First-principles data

rocksalt AgCl (Fm-3m), Cd-on-Ag substitution, 1/16 substitution by PBEsol → a-axis length 5.469 angstrom, average bond length at the dopant site (6 nearest neighbors) 2.697 angstrom, volume change per atom 1.389 %